[r2SCAN+rVV10] In8MoAs7S32 in I-4: shear modulus = 12 GPa, Young's modulus (Y) = 30 GPa
[r2SCAN] Ag7CdCr8Hf8S32 in Fmm2, (001) surface plane: γ_surf = 0.61 J/m2
[r2SCAN] intermetallic Sr3RhSn3 in C2/m: net magnetic moment μ = 0.00 μB/atom
[r2SCAN] CoTh2N3 (cobalt thorium nitride) in Immm: elongation of the equilibrium crystal habit = 1.15, flatness of the minimum-surface-energy crystal shape = 1.1, Wulff area fraction of the main facet family = 31 %, area-averaged γ of the equilibrium crystal shape (ECS) = 1.447 J/m2, formation energy at a particle size of 5 nm = -1.269 eV per atom, ECS sphericity = 0.93
[r2SCAN] Y2ScS3 (yttrium scandium sulfide) in P-3m1: net magnetic moment μ = 0.00 μB/atom
[r2SCAN] K2SrZn2O4 (potassium strontium zinc oxide) in Pnna: volume per atom = 16.0 Å3/atom
[r2SCAN+rVV10] Sr4GaSb in Pnma, (114) surface (remark: perhaps lowered by a distortion): γ_surf = 0.66 J/m2
[r2SCAN+rVV10] Cu2BeSiS4 in I-42m: computed minimum direct band gap = 2.01 eV